Calculated properties

freestanding ZrO$_{2}$ membrane with (100) faces and 6 cation layers, derived from the polar oIII polymorph (Pca2_1), scandium substituted for zirconium in the second cation layer, 2 Sc and 1 oxygen vacancy per 51 Å² (1×2) cell, bare surfaces, polar axis along c / r2SCAN on r2SCAN+rVV10 geometries (remark: not checked against measurements; includes a move of the O vacancy to the surface) / solution energy of Sc taking up bixbyite Sc$_{2}$O$_{3}$ and giving off monoclinic ZrO$_{2}$ 0.455 eV per Sc / change in vacuum-level offset upon doping (face nearer the dopants minus far face) 0.09 eV
a free-standing (001) film of 6 cation layers cut from polar orthorhombic (Pca21) Hf0.5Zr0.5O2, polar axis c, Hf and Zr in alternate planes, 1×2 cell, with 2 × (OH⁻ added on the positive face and H⁺ added on the negative face), doped with 2 Sc for Hf and 1 O vacancy per 53 Å² cell, dopants in the outermost cation layer at the polarization's negative face / LDA on r2SCAN+rVV10 geometries (remark: not checked against measurements) / solution energy of Sc taking up bixbyite Sc$_{2}$O$_{3}$ and giving off monoclinic HfO$_{2}$ -0.359 eV per Sc
isolated AlN(10$\bar{1}$0) slab of 6 cation planes built from the P6_3mc wurtzite phase, p(3×2), clean surfaces, 1 Sc on Al sites per 92 Å², dopants in the central layers / r2SCAN on r2SCAN+rVV10 geometries (remark: not checked against measurements) / solution energy (taking up rock-salt ScN and giving off wurtzite AlN) 1.247 eV per Sc / size of the change in the vacuum-level discontinuity caused by doping 0.04 eV
unsupported (110) slab of rutile TiO$_{2}$ (space group P42/mnm) containing 6 cation layers, 2 × 1 lateral supercell, no passivation, Sc_Ti ×2 and V_O ×1 per 38 Å² cell, dopants in the mid-slab layers / r2SCAN+rVV10 (remark: not checked against measurements) / solution energy (taking up bixbyite Sc2O3 and giving off rutile TiO2) 1.186 eV per Sc / size of the change in the vacuum-level discontinuity caused by doping 0.10 eV
a free-standing (001) film of 6 cation layers cut from monoclinic (P21/c) HfO2, 2×1 cell, bare, doped with 2 Sc for Hf and 1 O vacancy per 53 Å² cell, dopants in the middle layers / LDA on r2SCAN+rVV10 geometries (remark: not checked against measurements) / solution energy of Sc taking up bixbyite Sc$_{2}$O$_{3}$ and giving off monoclinic HfO$_{2}$ 0.771 eV per Sc / size of the change in the vacuum-level discontinuity caused by doping 0.45 eV